Compound; Case; Method; Remark; Result
an extra O atom in amorphous W2C; in one cell, at the most stable site, with nearby atoms W 2.07, W 2.08, W 2.12, W 2.14, W 2.19 Å away; r²SCAN; a learned potential made the glass; "lowest of the three local vibrational mode (LVM) frequencies of O in the frozen host 419 cm^-1; O vibrational frequency (host atoms fixed, middle of three modes) 452 cm^-1; frequency of the highest of three localized O vibrations with the host held fixed 598 cm^-1"
transition state for O diffusion into Rh(111); the most weakly bound atom of an adsorbed layer of 5.3 O atoms/nm² (3 per cell), with the others left on the surface, between its most stable site up to 2.15 Å deep and that 2.15 to 4.3 Å deep; rev-vdW-DF2; -; "O vibrational frequency (lower of two transverse modes, frozen lattice) 688 cm^-1; higher of the two O vibrational frequencies perpendicular to the path (host atoms fixed) 689 cm^-1"